Simulation summary

* CdHgGeTe$_4$ (C2): AM05 (remark: doubtful: it includes the strain energy of another functional's geometry) mixing energy relative to Hg$_2$GeTe$_4$ and Cd$_2$GeTe$_4$ in the I$\bar{4}$2m structure 0.093 meV/atom